DFT results

ZrRhSi3 (Cmmm) by r²SCAN → electric field gradient V_zz at Zr 2.42 ×10²¹ V/m², η_Q(Zr) 0.86, Zr NQCC (absolute value) 10.3 MHz, highest NQR transition frequency for Zr 2.79 MHz, electric field gradient V_zz at Rh -3.69 ×10²¹ V/m², η_Q(Rh) 0.05
Sr2MgAg2 (P4/mbm) by r²SCAN → average volume of strontium atoms by Bader partitioning 21.9 Å^3, average volume of magnesium atoms by Bader partitioning 25.9 Å^3, average volume of silver atoms by Bader partitioning 39.5 Å^3
C16H14O2S (P-1) by r2SCAN+rVV10 → electron occupation of the 2p subshell per carbon atom 2.8, occupied C 2p band centre relative to the VBM -5.30 eV, electron occupation of the 1s subshell per hydrogen atom 0.7, occupied H 1s band centre relative to the VBM -6.30 eV, electron occupation of the 2p subshell per oxygen atom 4.6, occupied O 2p band centre relative to the VBM -4.54 eV
Zr6CON (P4_2nm) by r²SCAN → modulus of rigidity (G) 60.9 GPa, Young's modulus 163 GPa, Poisson's ratio σ 0.34, density 6.63 g/cm^3, bulk modulus B 173 GPa, A^U 13